Calculated properties

(110)-oriented HgZnSSe surface in P222₁, #17, film 12.2 angstroms in thickness by AM05 => computed electronic band gap 1.29 eV
ordered Mn₃Si₁.₅Ge₀.₅ in R3m, #160 by r2SCAN => atomic volume 14.1 Å³ per atom
ScRhAu₂ in I4̄m2, #119 by PBEsol+DMFT => highest long-lived on-site d-electron moment in the paramagnetic (PM) phase 0.061 μ_B, max. d-shell μ_inst 1.153 μ_B, quasiparticle mass renormalisation 1.075
Lu₂SbPO₈ in P4̄2m, #111 by PBEsol => highest Γ-point phonon frequency of the simulation cell 895.7 1/cm
(111)-oriented Cs₂ThCl₆ surface in Fm3̄m, #225, film 12.3 angstroms in thickness by TASK => VBM depth below vacuum 7.65 eV
TlInAl₂Po₄ in I422, #97 by PET-MAD-S 1.6 (machine-learned potential) => formation energy -0.31 eV/atom
V3Al in Pm-3n, Nb substituting for Al, 12.5% Nb by SOGGA => mean density of states in a window of roughly ±0.4 eV centred on E_F 1.375 states/eV per atom
half-Heusler ZrNiBi by MACE-MPA-0 (machine-learned potential) => atomic volume 20.5 Å³ per atom
Au₇AgGa₂Sb₂ in I4/mmm, #139, Va_Au[0] center (6-fold site), 24-atom simulation cell by HISS => mean density of states in a window of roughly ±0.4 eV centred on E_F 0.338 states/eV per atom
RhPtNiGa in F-43m, (110) surface, 4.2 Å film by N12 => magnetization M 0.26 μ_B/atom
tetragonal platinous sulfide, Be_Pt center, 1/16 substitution by RS-DDH => computed largest E_g near the Fermi energy 1.102 eV, computed gap between the highest occupied and lowest unoccupied levels 1.102 eV [experimental value: undoped PtS (P42/mmc): band gap 0.64 eV (thermal gap)]
(010)-oriented Ca₂ScOsO₆ surface in P2₁/c, #14, film 11.2 angstroms in thickness by r2SCAN+D3(BJ)-ATM (remark: not the ground state) => magnetization M 0.30 μ_B/atom
Ta8V3Mo in I4mm by optB88-vdW => mean density of states in a window of roughly ±0.4 eV centred on E_F 1.376 states/eV per atom
HoNiGe₂ in Cmcm, #63 by HSEsol => computed electronic band gap 0.00 eV
Hf₃Rh₄In in R3̄m, #166 by AM05 => mean density of states in a window of roughly ±0.4 eV centred on E_F 0.710 states/eV per atom
(101̄1)-oriented AlB2-type zirconium boride surface, film 8.6 angstroms in thickness by optB88-vdW (remark: doubtful: it includes the strain energy of another functional's geometry) => surface energy σ 3.02 J/m2
(110)-oriented ruthenia surface in P4₂/mnm, #136, film 15.8 angstroms in thickness by HSE06 => work function Φ 5.89 eV [experimental value: RuO2 (P42/mnm): work function 5.1 eV]
(101̄0)-oriented ScZr₂N₃ surface in P3̄m1, #164, film 8.3 angstroms in thickness by r2SCAN => mean nearest-neighbor separation 2.108 Å, geometric slab thickness excluding atomic radii 7.135 Å, shortest interatomic distance d_min 1.961 Å
Sc₂In₃GaN₆ in P3m1, #156, Mg_In center (site 1 of 3), 1/9 substitution by PBEsol => computed largest E_g near the Fermi energy 1.707 eV, computed gap between the highest occupied and lowest unoccupied levels 0.000 eV
Li₂CdGe in Fm3̄m, #225, Va_Ge[0] center, 32-atom simulation cell by PBEsol (remark: doubtful) => mean density of states in a window of roughly ±0.4 eV centred on E_F 0.293 states/eV per atom
(100)-oriented ScHfTi₂Sb₂ surface in I4mm, #107, film 9.9 angstroms in thickness by r2SCAN => mean density of states in a window of roughly ±0.2 eV centred on E_F 1.063 states/eV per atom
(100)-oriented HfIrGe surface in Pnma, #62, film 6.5 angstroms in thickness by HSE06 => work function Φ 3.08 eV
(100)-oriented Rh₅Ge₃ surface in Pbam, #55, film 13.5 angstroms in thickness by HSE06 (remark: doubtful: it includes the strain energy of another functional's geometry) => surface energy σ 1.69 J/m2
Cd2Hg2Zn4Se5S3 in Pm by PET-OMAD-S (machine-learned potential) => atomic volume 24.0 Å³ per atom
Nb2VCN2 in P3m1, neutral V vacancy (next to 6 N), 48-atom cell, from the pure elements by PBEsol => formation enthalpy 2.74 eV
LaCo in P63/mmc, Au substituting for Co, 1 in 16 by r2SCAN (remark: doubtful) => net spin magnetisation per cell 8.296 μ_B
Y₂BiO₂ in I4/mmm, #139, Zr_Y center, 1/10 substitution by r2SCAN (remark: doubtful: it includes the strain energy of another functional's geometry) => substitution energy E_sub 1.12 eV
(110)-oriented Ru₂Ir₃Zn surface in P4/mmm, #123, film 3.8 angstroms in thickness by r2SCAN => work function Φ 5.16 eV
PtTe in R-3m, Al substituting for Pt, 1 in 14 by vdW-DF2 (remark: doubtful: it includes the strain energy of another functional's geometry) => substitution energy E_sub -0.39 eV
NbMoSi₂C₄ in P3m1, #156, P_Si center (site 1 of 2), 1/8 substitution by LDA (remark: doubtful: it includes the strain energy of another functional's geometry) => substitution energy E_sub 0.52 eV
D88 pentatitanium trisilicide, Re_Si center, 1/12 substitution by PBEsol => substitution energy E_sub 2.58 eV
TaSn₂S₃Se₃ in P3m1, #156, S_Se[0] center (site 1 of 3), 36-atom simulation cell by HSE06+D3(BJ) => mean density of states in a window of roughly ±0.4 eV centred on E_F 0.192 states/eV per atom